compound & space group & functional & remark & result \\
\hline
Li2ScBiTe4 & P2/m & r2SCAN & - & reciprocal of the direction-averaged inverse hole effective mass 0.265 m_e \\
Mg2Hg3S4Se & R3m, no. 160 & r2SCAN+SOC & - & reciprocal of the direction-averaged inverse hole effective mass 0.249 m_e \\
CdHe2TiF6 & Fm-3m, no. 225 & LDA (VWN) & doubtful & reciprocal of the direction-averaged inverse hole effective mass 1.078 m_e \\
K3RbSeTe & R3m, no. 160 & mBEEF & doubtful & reciprocal of the direction-averaged inverse hole effective mass 2.622 m_e \\
SnPbBe2SeTe3 & Pm & r2SCAN & - & reciprocal of the direction-averaged inverse hole effective mass 0.282 m_e \\
GaB2NP2 & P3m1, no. 156 & LDA & - & reciprocal of the direction-averaged inverse hole effective mass 0.383 m_e \\
ZnIn2SnP4 & I-42m, no. 121 & r2SCAN+rVV10 & - & reciprocal of the direction-averaged inverse hole effective mass 0.184 m_e \\
SrCuInSe3 & P21/m, no. 11 & r2SCAN & doubtful & reciprocal of the direction-averaged inverse hole effective mass 0.833 m_e \\
RbAlAsH & P3m1, no. 156 & optPBE-vdW & doubtful & reciprocal of the direction-averaged inverse hole effective mass 0.316 m_e \\
NaICl2 & P63/mmc & optB88-vdW & - & reciprocal of the direction-averaged inverse hole effective mass 1.252 m_e \\
LiCd2AlSe4 & I-4, no. 82 & PBEsol & - & reciprocal of the direction-averaged inverse hole effective mass 0.422 m_e; Voigt–Reuss–Hill shear modulus 16.51 GPa; Young's modulus E in the Hill approximation 44.14 GPa; elastic stiffness c11 58.85 GPa; elastic stiffness c12 39.67 GPa \\
Cs2Li2HfSe4 & C222, no. 21 & PBEsol & - & reciprocal of the direction-averaged inverse hole effective mass 0.975 m_e; Voigt–Reuss–Hill shear modulus 10.93 GPa; Young's modulus E in the Hill approximation 26.99 GPa; Poisson's ratio νH in the Hill approximation 0.234; longitudinal sound velocity vl (polycrystalline) 2.602 km/s; transverse wave speed cT in a polycrystalline solid 1.532 km/s \\
SnSi5P6 & Cm, no. 8 & r2SCAN & - & reciprocal of the direction-averaged inverse hole effective mass 0.395 m_e \\
BeZnGe2P2As2 & P1, no. 1 & PBEsol & - & reciprocal of the direction-averaged inverse hole effective mass 0.266 m_e; Voigt–Reuss–Hill shear modulus 51.64 GPa; Young's modulus E in the Hill approximation 127.1 GPa; highest Gamma-point phonon wavenumber of the calculated cell 568.3 cm⁻¹; ΔH_mix relative to BeGePAs (Cc) and ZnGePAs (Cc) 8.697 meV per atom; Poisson's ratio νH in the Hill approximation 0.231 \\
Al5P2As3 & I-4m2, no. 119 & r2SCAN+D4 & - & reciprocal of the direction-averaged inverse hole effective mass 0.338 m_e \\
Zn2AlPN4 & I-4, no. 82 & AM05 & - & reciprocal of the direction-averaged inverse hole effective mass 1.118 m_e \\
SrAl4S7 & C2/c, no. 15 & optPBE-vdW & doubtful & reciprocal of the direction-averaged inverse hole effective mass 1.033 m_e \\
CsKZn2P2 & P-3m1, no. 164 & PBEsol & - & reciprocal of the direction-averaged inverse hole effective mass 0.193 m_e; Voigt–Reuss–Hill shear modulus 27.97 GPa; Young's modulus E in the Hill approximation 68.17 GPa; elastic stiffness c11 112.6 GPa; elastic stiffness c12 32.01 GPa \\
KHfO3 & C2/m & r2SCAN & doubtful & reciprocal of the direction-averaged inverse hole effective mass 3.485 m_e \\
cadmium carbodiimide & I-42d, no. 122 & PBEsol & doubtful & reciprocal of the direction-averaged inverse hole effective mass 1.706 m_e \\
MgGa2HfO6 & R3, no. 146 & LDA & doubtful & reciprocal of the direction-averaged inverse hole effective mass 2.249 m_e \\
Ag2Zn2AlGaSe6 & P1 & r2SCAN+D4 & - & reciprocal of the direction-averaged inverse hole effective mass 0.886 m_e \\
BeCd3Te2Se2 & Cmm2 & MS2 & doubtful & reciprocal of the direction-averaged inverse hole effective mass 0.573 m_e \\
Na2AcLuTe4 & P2/m, no. 10 & rMS-RPBEl & - & reciprocal of the direction-averaged inverse hole effective mass 0.420 m_e \\
LuCoH6 & R-3m, no. 166 & GAM & - & reciprocal of the direction-averaged inverse hole effective mass 0.341 m_e; Voigt–Reuss–Hill shear modulus 41.95 GPa; Young's modulus E in the Hill approximation 105.5 GPa; elastic stiffness c11 161.2 GPa; elastic stiffness c12 45.21 GPa \\
BaMgTe2 & R3m, no. 160 & TASK & - & reciprocal of the direction-averaged inverse hole effective mass 0.392 m_e \\
Ga4AlAs5 & I-4, no. 82 & mBJ & - & reciprocal of the direction-averaged inverse hole effective mass 0.206 m_e \\
Ba4PI2Br3 & Cm, no. 8 & r2SCAN & doubtful & reciprocal of the direction-averaged inverse hole effective mass 3.257 m_e \\
In3Al4SbAs6 & Cm, no. 8 & r2SCAN & - & reciprocal of the direction-averaged inverse hole effective mass 0.319 m_e; highest Gamma-point phonon wavenumber of the calculated cell 357.8 cm⁻¹ \\
Nb2MoO8 & P1, no. 1 & EV93 & - & reciprocal of the direction-averaged inverse hole effective mass 2.159 m_e \\
CsNaK2I4 & P2/m, no. 10 & LDA & - & reciprocal of the direction-averaged inverse hole effective mass 0.849 m_e \\
Ca3SbBrCl2 & P4/mmm, no. 123 & PBEsol & - & reciprocal of the direction-averaged inverse hole effective mass 0.329 m_e; Voigt–Reuss–Hill shear modulus 21.97 GPa; Young's modulus E in the Hill approximation 54.34 GPa; highest Gamma-point phonon wavenumber of the calculated cell 265.8 cm⁻¹; ΔH_mix relative to Ca3SbBr3 (Pm-3m) and Ca3SbCl3 (Pm-3m) 2.502 meV per atom; Poisson's ratio νH in the Hill approximation 0.237 \\